Computed values

An In atom (bonded to 5 O at 2.05 to 2.20 Å) in amorphous In-Ga oxide (In:Ga = 1:1) (defect-free, quenched sample 2) was studied in r²SCAN with semicore states (remark: such values missed their lab check, which had only other elements; a learned potential made the glass), where its ¹¹⁵In C_Q equals -147 MHz.